{"formula": "BaCr2(SeO3)4", "sg": "P-1", "xc": "r2SCAN+U", "effective electron mass at 12° to the [1−1−1] direction [m0]": 1.3, "effective electron mass at 14° to the [11−1] direction [m0]": 2.4, "effective electron mass at 24° to the [1−11] direction [m0]": 5.4}
{"formula": "Ag(VO)2(PO4)2", "sg": "P2_1/c, monoclinic", "xc": "r2SCAN+U", "m_e* along c [m0]": 8.6, "electron mass parallel to the b-axis [m0]": 20}
{"formula": "V2OF7", "sg": "Cm, monoclinic", "xc": "r2SCAN+U+rVV10", "electron effective mass perpendicular to the bc plane [m0]": 3.7, "electron mass parallel to the b-axis [m0]": 40}
{"formula": "Cs3Sn2Br4Cl3", "sg": "Immm, orthorhombic", "xc": "r2SCAN+rVV10", "electron mass parallel to the b-axis [m0]": 0.072, "conduction-band effective mass along a [m0]": 0.97}